Calculated properties

When LaYPd$_{4}$Al$_{2}$ (P$\bar{6}$m2) is calculated with rSCAN (remark: doubtful: it includes the strain energy of another functional's geometry), the energy of formation is -0.94 eV per atom.

We ran rigid-ion Morse (force field) on ordered Mg$_{0.75}$Zn$_{0.25}$O (Pm$\bar{3}$m) (+1% biaxial strain in the (001) plane) and found that its energy relative to the unstrained cell is 1.841 meV/atom and its mean in-plane stress, positive in tension is 3.054 GPa.

We ran DFT (LDA) on SrGeF (R$\bar{3}$m) and found that its energy of formation is -2.33 eV per atom.

We ran DFT-r2SCAN on Zr$_{3}$PdPt$_{2}$Zn$_{3}$In$_{3}$ (Imm2) and found that its lattice constant a is 4.669 Å, its lattice constant b is 14.01 Å, its lattice constant c is 6.553 Å, its density is 10.15 g/cm³, its mean distance to the nearest neighbour is 2.820 Å and its shortest distance from Zn to its first shell of neighbours is 2.785 Å.

We ran PBEsol+D3(BJ) on Ca$_{2}$BiSbO$_{6}$ (R$\bar{3}$) (remark: doubtful) and found that its hole mass (harmonic mean over directions) is 1.958 m_e.

When Sc3Co6AlIn2 (C2/m) is calculated with DFT-PBEsol (remark: without LO-TO splitting), the top optical phonon is 324 cm⁻¹.

We ran DFT-PBEsol on LiAuH2 (R-3m) and found that its energy of formation is -0.27 eV per atom.

We ran PET-OMat-S+D3(BJ) (machine-learned potential) on Sr3Ca3GeO8 (C2/m) (+1.5% biaxial strain in the (001) plane) and found that its volume is 15.8 Å³ per atom.